DFT results

We ran r2SCAN on Fe_Al in α-Al₂O₃ (space group R3̄c) (neutral charge state, spin magnetic moment 5 μB) and found that its distance of the iron atom from its nominal lattice position is 0.08 Å.